Computed values

According to ωB97X-D3(BJ), gaseous WCl5(NCO)⁻ (doublet, anion of: pentachloro(isocyanato)tungsten) has a minimum W–Cl distance between central atom and ligand of 2.304 Å, a max. central atom-ligand distance d(W-Cl) of 2.343 Å, a distance between the tungsten and nitrogen atoms of 1.970 Å, a θ_min(Cl–W–Cl) of 90 degrees, a widest angle at tungsten between two W–Cl bonds of 178 degrees and a θ_min(Cl–W–N) of 89 degrees.